Ru2OsP12 (P1) by r2SCAN+rVV10 => mean electron mass 0.48 electron masses
BaBi2F12 (P-1) by r2SCAN+D3(BJ) => mean electron mass 0.95 electron masses
Ca4MgTe5 (Immm) by GGA-PBEsol (remark: doubtful) => mean electron mass 0.35 electron masses
CdCl2 (Fdd2) by optPBE-vdW => mean electron mass 0.46 electron masses
Rb2KRhCl6 (P-3m1) by r2SCAN+rVV10+SOC (remark: doubtful) => mean electron mass 1.41 electron masses
Al2Ga3P6Sc (C222) by TASK => mean electron mass 0.44 electron masses
CsRbAg2S6 (C2) by GGA-PBEsol => mean electron mass 0.42 electron masses
As2BaCaCd (Cmc2_1) by GGA-PBEsol => mean electron mass 0.32 electron masses
Br6Ca2Hg (C2/m), 2D sheet, 4-layer-thick film by DFT-LDA => mean electron mass 0.40 electron masses
Be2LiNaP2 (P-3m1) by HSEsol => mean electron mass 0.39 electron masses
Cd2Mg2S3Se (Amm2) by rSCAN => mean electron mass 0.21 electron masses
ordered CdS0.6Te0.4 (Imm2) by r²SCAN => mean electron mass 0.11 electron masses